Simulation summary

HISS gives the (10-10) surface of rhombohedral barium copper arsenide BaCu₄As₂ (space group R-3m, no. 166) (film 6.0 angstroms in thickness) a vacuum work function of 3.57 eV.

LDA gives a S-for-Te substitution (S_Te) (site 1 of 4) in hexagonal niobium tungsten molybdenum telluride NbWMo₂Te₈ (space group P-6m2, no. 187) (1/32 substitution) (remark: doubtful: the cells may differ in a second way, such as a distortion that only some of them made, so their differences needn't come from the stated change) a density of electronic states g(E) within roughly 0.4 eV on either side of the Fermi level of 0.325 states/eV per atom.

LAK gives the neutral H interstitial (Hᵢ) in cubic V-Ir-Al compound V₆IrAl (space group Pm-3, no. 200) (32-atom supercell, elemental reference states) (remark: doubtful: it includes the strain energy of another functional's geometry) a ΔEf of 0.13 eV.

r2SCAN predicts that Ru substituting for Ti in Ti2C (space group I41/amd) (1 in 16) has a density of electronic states g(E) within roughly 0.4 eV on either side of the Fermi level of 0.647 states/eV per atom.

HISS predicts that hexagonal FeB (iron monoboride) (space group P-6m2, no. 187) has a computed band gap of 0.00 eV. As measured, FeB (Pnma) has a band gap of 0 eV (a metal, no gap).

r2SCAN predicts that orthorhombic Ba-Sr-La compound BaSr₄La (space group Amm2, no. 38) has an a-axis length of 6.911 angstrom, a unit-cell parameter b of 12.55 angstrom, a c-axis length of 7.391 angstrom, a ρ_calc of 3.247 g/cm³, an average nearest-neighbour interatomic distance of 4.127 angstrom and an average distance from Ba to its 12 nearest neighbors of 4.235 angstrom.

PBEsol gives Ga substituting for Pt in PtAg3 (space group P-6m2) (1 in 9) a substitution energy E_sub of -0.55 eV.

SOGGA gives a 2D sheet of triclinic Cl₃HMn (space group P-1, no. 2) (2-layer slab) (remark: not the ground state) a magnetization M of 1.00 μ_B/atom.

PBEsol predicts that a neutral In vacancy (site 3 of 3) in InAlP2 (space group Cm) (36-atom cell, from the pure elements) has a ΔEf of 2.91 eV.

r2SCAN gives a Sn-for-As substitution (Sn_As) in rhombohedral sodium cadmium arsenide Na₄CdAs₂ (space group R-3m, no. 166) (1/14 substitution) an a-axis length of 5.128 angstrom, a c-axis length of 26.49 angstrom, a mean dopant–nearest-neighbour distance of 2.666 angstrom and a change in average atomic volume of 1.581 %.

r²SCAN-L predicts that a neutral N vacancy in Hf5TaC4N2 (space group P-3m1) (36-atom cell) has a density of electronic states g(E) within roughly 0.4 eV on either side of the Fermi level of 0.187 states/eV per atom.

rev-vdW-DF2 predicts that a sheet of Pt2S3Se (space group P21/m) (2 layers) has an ionization potential of 5.61 eV.

r²SCAN+SOC gives a Se-for-Sb substitution (Se_Sb) (site 1 of 3) in triclinic As₄Ga₇Sb₃ (space group P1, no. 1) (1/6 substitution) (remark: doubtful: it includes the strain energy of another functional's geometry) a substitution energy E_sub of -0.08 eV.

PBEsol gives a (100)-oriented film of rubidium nickel oxide Rb₃NiO₂ (t ≈ 9 Å, outermost Rb atoms replaced with Cs) a maximum local spin moment of 0.827 μB.

WC predicts that a vanadium-for-Nb substitution (site 1 of 3) in trigonal niobium molybdenum aluminum carbide Nb₃MoAl₂C₂ (space group P3m1, no. 156) (1/12 substitution) (remark: doubtful: it includes the strain energy of another functional's geometry) has a substitution energy E_sub of 0.21 eV.

r²SCAN+D3(BJ) predicts that a neutral missing La atom (V_La) in rhombohedral Cl₂HLa (space group R3m, no. 160) (calculated in a cell of 28 atoms) has a total spin magnetic moment of the cell of 1 μB.